Calculated properties

Formula  Space group  Functional  −ε_1/ε_2 at 633 nm  R(633 nm) [%]  T_vis (daylight, 10 nm thick film) [%]
SnCdCa  P-62m  r²SCAN  0.03  63  15